Computed values

Ti3SnO8 in P2 (at 600 K) was studied in DFT-r2SCAN, where its force from third-order IFCs as % of that from second-order IFCs at classical thermal displacements equals 20, its four-phonon percentage of the total scattering rate of heat-carrying phonons equals 9 and its tunnelling contribution as a percentage of thermal conductivity equals 24.
SrWN3 in P1 (at 300 K) was studied in DFT-r2SCAN, where its force from third-order IFCs as % of that from second-order IFCs at classical thermal displacements equals 14, its four-phonon percentage of the total scattering rate of heat-carrying phonons equals 8 and its tunnelling contribution as a percentage of thermal conductivity equals 2.
Within DFT-r2SCAN, CaGa2O4 in Pna21 (at 600 K) is found to have a force from third-order IFCs as % of that from second-order IFCs at classical thermal displacements of 24, a four-phonon percentage of the total scattering rate of heat-carrying phonons of 24 and a tunnelling contribution as a percentage of thermal conductivity of 59.
InNbTeO5(TeO3) in Pca21 (at 600 K) was studied in DFT-r2SCAN, where its force from third-order IFCs as % of that from second-order IFCs at classical thermal displacements equals 20, its four-phonon percentage of the total scattering rate of heat-carrying phonons equals 23 and its tunnelling contribution as a percentage of thermal conductivity equals 63.
Within r2SCAN+U, Mg3Mn2O8 in Cmce (at 300 K) is found to have a force from third-order IFCs as % of that from second-order IFCs at classical thermal displacements of 17, a four-phonon percentage of the total scattering rate of heat-carrying phonons of 4 and a tunnelling contribution as a percentage of thermal conductivity of 7.
Within DFT-r2SCAN, Co2MnSe4 in Fd-3m (at 600 K) is found to have a force from third-order IFCs as % of that from second-order IFCs at classical thermal displacements of 24, a four-phonon percentage of the total scattering rate of heat-carrying phonons of 8 and a tunnelling contribution as a percentage of thermal conductivity of 4.
Within r2SCAN+rVV10, Rb2HgSnTe4 in I-42m (at 300 K) is found to have a force from third-order IFCs as % of that from second-order IFCs at classical thermal displacements of 24, a four-phonon percentage of the total scattering rate of heat-carrying phonons of 12 and a tunnelling contribution as a percentage of thermal conductivity of 11.
germania (GeO2) in I-42d (at 600 K) was studied in DFT-r2SCAN, where its force from third-order IFCs as % of that from second-order IFCs at classical thermal displacements equals 21, its four-phonon percentage of the total scattering rate of heat-carrying phonons equals 55 and its tunnelling contribution as a percentage of thermal conductivity equals 9.
Within DFT-r2SCAN, calcium pyroniobate (Ca2Nb2O7) in C2/m (at 600 K) is found to have a force from third-order IFCs as % of that from second-order IFCs at classical thermal displacements of 21, a four-phonon percentage of the total scattering rate of heat-carrying phonons of 21 and a tunnelling contribution as a percentage of thermal conductivity of 24.
Within r2SCAN+U, AlWO4 in C2/m (at 600 K) is found to have a force from third-order IFCs as % of that from second-order IFCs at classical thermal displacements of 17, a four-phonon percentage of the total scattering rate of heat-carrying phonons of 5 and a tunnelling contribution as a percentage of thermal conductivity of 6.
Within r2SCAN+rVV10, AlSiTe in R-3m (at 600 K) is found to have a force from third-order IFCs as % of that from second-order IFCs at classical thermal displacements of 23, a four-phonon percentage of the total scattering rate of heat-carrying phonons of 16 and a tunnelling contribution as a percentage of thermal conductivity of 1.
Within DFT-r2SCAN, scheelite-type barium tungstate (at 300 K) is found to have a force from third-order IFCs as % of that from second-order IFCs at classical thermal displacements of 15, a four-phonon percentage of the total scattering rate of heat-carrying phonons of 10 and a tunnelling contribution as a percentage of thermal conductivity of 9.
Y2PdO4 in Pbca (at 300 K) was studied in DFT-r2SCAN, where its force from third-order IFCs as % of that from second-order IFCs at classical thermal displacements equals 16, its four-phonon percentage of the total scattering rate of heat-carrying phonons equals 8 and its tunnelling contribution as a percentage of thermal conductivity equals 6.
Within DFT-r2SCAN, AgGeSiP3 in Cm (at 300 K) is found to have a force from third-order IFCs as % of that from second-order IFCs at classical thermal displacements of 17, a four-phonon percentage of the total scattering rate of heat-carrying phonons of 11 and a tunnelling contribution as a percentage of thermal conductivity of 1.
KLuS2 in R-3m (at 300 K) was studied in DFT-r2SCAN, where its force from third-order IFCs as % of that from second-order IFCs at classical thermal displacements equals 19, its four-phonon percentage of the total scattering rate of heat-carrying phonons equals 8 and its tunnelling contribution as a percentage of thermal conductivity equals 2.
Within DFT-r2SCAN, W5Ge3 in I4/mcm (at 300 K) is found to have a force from third-order IFCs as % of that from second-order IFCs at classical thermal displacements of 13, a four-phonon percentage of the total scattering rate of heat-carrying phonons of 6 and a tunnelling contribution as a percentage of thermal conductivity of 6.
Within DFT-r2SCAN, LiB6C in Amm2 (at 600 K) is found to have a force from third-order IFCs as % of that from second-order IFCs at classical thermal displacements of 17, a four-phonon percentage of the total scattering rate of heat-carrying phonons of 8 and a tunnelling contribution as a percentage of thermal conductivity of 5.
Within r2SCAN+rVV10, potassium bismuth sulfide (KBiS2) in R-3m (at 300 K) is found to have a force from third-order IFCs as % of that from second-order IFCs at classical thermal displacements of 22, a four-phonon percentage of the total scattering rate of heat-carrying phonons of 14 and a tunnelling contribution as a percentage of thermal conductivity of 10.
Within r2SCAN+rVV10, Ba2Mg2P3 in C2/m (at 600 K) is found to have a force from third-order IFCs as % of that from second-order IFCs at classical thermal displacements of 27, a four-phonon percentage of the total scattering rate of heat-carrying phonons of 12 and a tunnelling contribution as a percentage of thermal conductivity of 13.
β-mercuric chromate (at 300 K) was studied in DFT-r2SCAN, where its force from third-order IFCs as % of that from second-order IFCs at classical thermal displacements equals 15, its four-phonon percentage of the total scattering rate of heat-carrying phonons equals 27 and its tunnelling contribution as a percentage of thermal conductivity equals 26.
Within DFT-r2SCAN, sodium tetrachloropalladate(II) (Na2PdCl4) in P4/ncc (at 300 K) is found to have a force from third-order IFCs as % of that from second-order IFCs at classical thermal displacements of 24, a four-phonon percentage of the total scattering rate of heat-carrying phonons of 10 and a tunnelling contribution as a percentage of thermal conductivity of 25.
Within r2SCAN+rVV10, Ba6TeSe2S3 in C2/m (at 300 K) is found to have a force from third-order IFCs as % of that from second-order IFCs at classical thermal displacements of 19, a four-phonon percentage of the total scattering rate of heat-carrying phonons of 7 and a tunnelling contribution as a percentage of thermal conductivity of 5.
beta-calcium nitride (at 600 K) was studied in DFT-r2SCAN, where its force from third-order IFCs as % of that from second-order IFCs at classical thermal displacements equals 23, its four-phonon percentage of the total scattering rate of heat-carrying phonons equals 7 and its tunnelling contribution as a percentage of thermal conductivity equals 14.
Within r2SCAN+rVV10, ordered MnSe1.5S0.5 in Pm (at 300 K) is found to have a force from third-order IFCs as % of that from second-order IFCs at classical thermal displacements of 19, a four-phonon percentage of the total scattering rate of heat-carrying phonons of 5 and a tunnelling contribution as a percentage of thermal conductivity of 0.00.
Cu2InBS4 in I-4 (at 300 K) was studied in DFT-r2SCAN, where its force from third-order IFCs as % of that from second-order IFCs at classical thermal displacements equals 18, its four-phonon percentage of the total scattering rate of heat-carrying phonons equals 14 and its tunnelling contribution as a percentage of thermal conductivity equals 3.
CrMoF6 in R-3 (at 300 K) was studied in r2SCAN+U, where its force from third-order IFCs as % of that from second-order IFCs at classical thermal displacements equals 18, its four-phonon percentage of the total scattering rate of heat-carrying phonons equals 9 and its tunnelling contribution as a percentage of thermal conductivity equals 3.
Within DFT-r2SCAN, V4Co5As5 in I-4 (at 600 K) is found to have a force from third-order IFCs as % of that from second-order IFCs at classical thermal displacements of 18, a four-phonon percentage of the total scattering rate of heat-carrying phonons of 4 and a tunnelling contribution as a percentage of thermal conductivity of 3.
Within r2SCAN+rVV10, Mg4MnTe4S in I-4 (at 300 K) is found to have a force from third-order IFCs as % of that from second-order IFCs at classical thermal displacements of 23, a four-phonon percentage of the total scattering rate of heat-carrying phonons of 16 and a tunnelling contribution as a percentage of thermal conductivity of 1.
Within DFT-r2SCAN, Cu2BeSiS4 in I-42m (at 300 K) is found to have a force from third-order IFCs as % of that from second-order IFCs at classical thermal displacements of 18, a four-phonon percentage of the total scattering rate of heat-carrying phonons of 11 and a tunnelling contribution as a percentage of thermal conductivity of 2.
lanthanum calcium borate (CaLa2B10O19) in C2 (at 300 K) was studied in DFT-r2SCAN, where its force from third-order IFCs as % of that from second-order IFCs at classical thermal displacements equals 11, its four-phonon percentage of the total scattering rate of heat-carrying phonons equals 8 and its tunnelling contribution as a percentage of thermal conductivity equals 8.
Ca4Hf4O11 in Pm (at 300 K) was studied in DFT-r2SCAN, where its force from third-order IFCs as % of that from second-order IFCs at classical thermal displacements equals 15, its four-phonon percentage of the total scattering rate of heat-carrying phonons equals 12 and its tunnelling contribution as a percentage of thermal conductivity equals 16.
Within r2SCAN+U, FeIn2O4 in I41/amd (at 300 K) is found to have a force from third-order IFCs as % of that from second-order IFCs at classical thermal displacements of 18, a four-phonon percentage of the total scattering rate of heat-carrying phonons of 9 and a tunnelling contribution as a percentage of thermal conductivity of 4.